Computed values

adsorbate-free Ta(110), surface Ta atom (bonded to 10 Ta, and to 2 O of the adsorbate; level with the adsorbate-free surface's top heavy atom) beside intact adsorbed hexafluoroacetylacetone (enol), 0.81 nm⁻² coverage; r2SCAN on r2SCAN+rVV10 geometries; Ta Bader charge (ground state): 0.46 e; QTAIM charge of Ta in the presence of the core hole, including the hole's charge: -0.23 e